Simulation summary

With PET-OMAD-S (machine-learned potential), we obtain for Ta4AuHgC2 in P-6m2 a C44 of 93.53 GPa, a Poisson's ratio from the Hill-averaged bulk and shear moduli of 0.299, a longitudinal sound velocity v_l (polycrystalline) of 4.449 km/s, a transverse acoustic velocity v_T in polycrystalline form of 2.383 km/s and a Debye temperature (elastic) of 323.2 K.